Calculated properties

tetragonal ZnGeP2 in P-4m2, No. 115 / PW91 / calculated gap between filled and empty levels 0.155 eV